First-principles data

formula & functional & remark & phonon entropy Sph (T = 300 K) [k_B per atom] & zero-point vibrational energy [meV atom⁻¹] \\
\hline
Co14Mn47P24Sc15 amorphous alloy & r2SCAN meta-GGA & a learned potential made the glass & 3.51 & 38.5 \\